Calculated properties

* Cs4RaCl6 (#167): r2SCAN+rVV10 mean Bader basin volume (Cs) 39.1 Å³, mean Bader basin volume (Ra) 29.6 Å³, mean Bader basin volume (Cl) 37.6 Å³
* Cs4U3NpS12 (#229): r2SCAN+rVV10 mean Bader basin volume (Cs) 34.5 Å³, mean Bader basin volume (U) 18.1 Å³, mean Bader basin volume (Np) 19.1 Å³, mean Bader basin volume (S) 29.9 Å³
* Sr3SiH2 (#63): r2SCAN+rVV10 mean Bader basin volume (Sr) 22.1 Å³, mean Bader basin volume (Si) 59.3 Å³, mean Bader basin volume (H) 12.0 Å³
* lead cyanamide (PbCN2) (#62): r2SCAN+rVV10 mean Bader basin volume (Pb) 22.9 Å³, mean Bader basin volume (C) 6.8 Å³, mean Bader basin volume (N) 16.2 Å³
* Sc4Rh3Ir (#139): DFT-r2SCAN mean Bader basin volume (Sc) 9.9 Å³, mean Bader basin volume (Rh) 22.5 Å³, mean Bader basin volume (Ir) 25.3 Å³
* RaLa2Br8 (#12): r2SCAN+rVV10 mean Bader basin volume (Ra) 32.2 Å³, mean Bader basin volume (La) 21.1 Å³, mean Bader basin volume (Br) 34.5 Å³
* Y5Bi3S (P63/mcm): r2SCAN+rVV10 mean Bader basin volume (Y) 17.9 Å³, mean Bader basin volume (Bi) 40.7 Å³, mean Bader basin volume (S) 24.5 Å³
* C8H24Ge2InP (#2): r2SCAN+rVV10 mean Bader basin volume (In) 21.4 Å³, mean Bader basin volume (Ge) 13.1 Å³, mean Bader basin volume (C) 13.4 Å³, mean Bader basin volume (P) 28.4 Å³, mean Bader basin volume (H) 7.3 Å³
* Ba8AgAu2N (#65): DFT-r2SCAN mean Bader basin volume (Ba) 43.8 Å³, mean Bader basin volume (Ag) 58.9 Å³, mean Bader basin volume (Au) 51.5 Å³, mean Bader basin volume (N) 22.4 Å³
* Ca2Pt2Zn15 (#166): DFT-r2SCAN mean Bader basin volume (Ca) 13.8 Å³, mean Bader basin volume (Pt) 21.4 Å³, mean Bader basin volume (Zn) 15.3 Å³
* Y6Rh2AuTe3 (#12): r2SCAN+rVV10 mean Bader basin volume (Y) 16.4 Å³, mean Bader basin volume (Rh) 33.1 Å³, mean Bader basin volume (Au) 34.9 Å³, mean Bader basin volume (Te) 40.2 Å³
* C16H12F5NO2 (P21): r2SCAN+rVV10 mean Bader basin volume (C) 9.1 Å³, mean Bader basin volume (H) 6.2 Å³, mean Bader basin volume (O) 15.2 Å³, mean Bader basin volume (N) 13.0 Å³, mean Bader basin volume (F) 15.4 Å³
* AgWCl6 (#2): r2SCAN+U+rVV10 mean Bader basin volume (Ag) 18.8 Å³, mean Bader basin volume (W) 11.7 Å³, mean Bader basin volume (Cl) 26.4 Å³
* CaPt2ZnGa (#119): DFT-r2SCAN mean Bader basin volume (Ca) 13.5 Å³, mean Bader basin volume (Pt) 26.2 Å³, mean Bader basin volume (Zn) 13.3 Å³, mean Bader basin volume (Ga) 14.4 Å³
* Y2CuAg (#123): DFT-r2SCAN mean Bader basin volume (Y) 17.0 Å³, mean Bader basin volume (Cu) 25.7 Å³, mean Bader basin volume (Ag) 29.5 Å³
* In3Te2Se (#139): r2SCAN+rVV10 mean Bader basin volume (In) 22.3 Å³, mean Bader basin volume (Te) 35.4 Å³, mean Bader basin volume (Se) 30.8 Å³